Computed values

At the DFT (PBEsol) level, the rubidium palladium platinum carbide Rb4PdPtC4 [#12] (remark: doubtful) shows an orientationally averaged effective hole mass (harmonic average) of 0.531 m_0.
According to DFT (PBE), Mn2SeTe [P-6m2] (-0.8% biaxial strain in the (0001) plane) has a net magnetic moment μ of 0.00 μ_B/atom.
According to DFT (PBEsol), the indium gallium phosphide In2GaP3 [#119] (-2% biaxial strain in the (110) plane) has an electron effective mass m* of 0.08 m_0.
According to DFT (PBE), cubic perovskite rubidium zinc fluoride [#221] (+1.5% biaxial strain in the (111) plane, other dimensions held) has an electron effective mass m* of 0.42 m_0.